Crystal	Case	Functional	Imaginary-mode wavenumber (magnitude) [1/cm]	r_Ga–N (extra reactant–reactant bond) [Å]	Mayer bond order of the extra gallium–nitrogen bond connecting the two reactant fragments	Overall charge on the first reactant's atoms by Hirshfeld (stockholder) partitioning [e]	Excess of spin-up over spin-down electrons on the first reactant's atoms
transition state for the abstraction channel leading to Ga(CH3CH)(C2H5)2 + NH3 in the gas-phase reaction of Ga(C2H5)3 with NH2	on the doublet surface	ωB97X-D3(BJ)	1646	2.02	0.68	0.10	0.94